| Crystal | System | Functional | Remark | Surface binding energy of the solute relative to a substitutional site in bulk Cu, negative for binding, at the most stable site on either fracture surface [eV] |
|---|---|---|---|---|
| Ru dopant at the fcc-Cu Σ19[1-10](331) STGB | Γ = 1/1.11 atoms/nm² | r2SCAN meta-GGA | not checked against measurements | 0.05 |